| compound | symmetry | method | result |
|---|---|---|---|
| FeV2S4 | C2/m | DFT (r2SCAN) | largest atom-resolved magnetic moment 3.34 μB; volume magnetization μ0M 0.00 T; Fermi-level spin polarization magnitude 100 %; magnetic energy difference ΔE = E_other − EFM (lowest-energy other order) -54 meV per magnetic atom |
| MnTeO₃ | No. 62 | r²SCAN+U | largest atom-resolved magnetic moment 4.26 μB; volume magnetization μ0M 0.00 T; magnetic energy difference ΔE = E_other − EFM (lowest-energy other order) -18 meV per magnetic atom |